DFT results

IrPdPt$_3$ in P$\bar{1}$, triclinic, iridium-193 Mössbauer spectra / DFT (r2SCAN) / Ir isomer shift relative to Ir metal -0.41 mm/s
Mg7InSn2 in I4/mmm / DFT (r2SCAN) / absorption cross section per particle volume (C$_{abs}$/V) for a small sphere immersed in water, 400 to 700 nm 7.4 μm²/μm³ / absorption cross section per particle volume (C$_{abs}$/V) for a small sphere immersed in water, 700 to 1350 nm 3.1 μm²/μm³
Ca$_2$Cu$_4$SnAs$_3$ in P$\bar{4}$m2, tetragonal / DFT (r2SCAN) / wavelength of the reflectance dip 560 nm / R at the reflectance dip 36 %
Rb2KNpSe4 in P2/m / r2SCAN+rVV10 / mean Bader basin volume V$_{Bader}$ of Rb 30.0 Å³ / mean Bader basin volume V$_{Bader}$ of K 20.7 Å³ / mean Bader basin volume V$_{Bader}$ of Np 20.3 Å³ / mean Bader basin volume V$_{Bader}$ of Se 40.8 Å³
ZnAl$_2$ in I4/mmm, tetragonal / DFT (r2SCAN) / V/N 15.5 Å³/atom
TlPdH$_2$Cl$_8$ in P$\bar{1}$, triclinic / r2SCAN+rVV10 / thallium electric field gradient (V$_{zz}$) -20.6 ×10²¹ V/m² / quadrupole asymmetry parameter for thallium 0.90 / hydrogen electric field gradient (V$_{zz}$) 1.04 ×10²¹ V/m² / quadrupole asymmetry parameter for hydrogen 0.15 / magnitude of C$_Q$(H) 0.072 MHz / position of the highest-frequency peak in the hydrogen NQR spectrum 0.056 MHz
FePd$_4$Au$_3$ in P4/mmm, tetragonal / DFT (r2SCAN) / ħω_p 5.10 eV / root-mean-square Fermi velocity 7.11 ×10⁵ m/s / product of resistivity and mean free path 15.6 ×10⁻¹⁶ Ω m² / lowest plasma frequency ω$_p$ 4.92 eV / maximum plasma frequency 5.19 eV / figure of merit ρλ along the optimal transport axis 14.4 ×10⁻¹⁶ Ω m²
La$_2$Rh$_3$SnGe$_4$ in P$\bar{4}$m2, tetragonal / DFT (r2SCAN) / number of electrons in occupied 5s states per Sn atom 1.2 / centroid of the occupied Sn 5s PDOS (E$_F$ = 0) -8.21 eV / number of electrons in occupied 5p states per Sn atom 2.5 / centroid of the occupied Sn 5p PDOS (E$_F$ = 0) -4.08 eV / number of electrons in occupied 4s states per Ge atom 1.3 / centroid of the occupied Ge 4s PDOS (E$_F$ = 0) -8.98 eV
Ag$_4$Au$_3$Ga$_2$ in C2/m, monoclinic / DFT (r2SCAN) / N(E$_F$) including spin-orbit coupling 0.25 per eV per atom
Ca$_2$CeZrAs$_4$ in P2/m, monoclinic / DFT (r2SCAN) / V/N 24.8 Å³/atom
MnPdAsO$_6$ in C2/c, monoclinic / r2SCAN+U / enthalpy of formation -1.26 eV atom⁻¹
Y3ScIn12 in P4/mmm / DFT (r2SCAN) / electronic density of states at the Fermi level N(E$_F$) 0.48 per eV per atom